vacuum-separated HfO2 (101) slab containing 8 cation planes and constructed from the non-centrosymmetric orthorhombic structure (space group Pca2_1), polarization along c, per 36 Å² cell: 1 H2O on each side, 1 H⁺ removed from the positive side and added to the negative side by r2SCAN+rVV10 (remark: not checked against measurements; the bare film is only metastable) → energy change from the bare film (per cell, taking up H2O, negative if favorable) -5.702 eV
a free-standing (100) film of 6 cation layers cut from antipolar orthorhombic (Pbca) Hf0.5Zr0.5O2, indexed on a 10.0 × 5.2 × 5.1 Å cell, Hf and Zr in alternate planes, with 1 NH3 taken up on each face per 27 Å² cell by one-shot HSE06 on r2SCAN+rVV10 orbitals and geometries (remark: not checked against measurements; the bare film is only metastable) → energy change from the bare film (per NH3 taken up, negative if favorable) -1.350 eV
vacuum-separated ZrO2 (001) slab containing 6 cation planes and constructed from the non-centrosymmetric orthorhombic structure (space group Pca2_1), polarization along the c axis, (1×2) surface cell, 1 O²⁻ added to the positive side and 1 removed from the negative side per 53 Å² by HSE06 on r2SCAN+rVV10 geometries (remark: not checked against measurements; it may have no barrier to the lower form; rough, as the bare film leaves this phase; only metastable) → energy change from the bare film (per pair of charges put on the faces, negative if favorable) 2.891 eV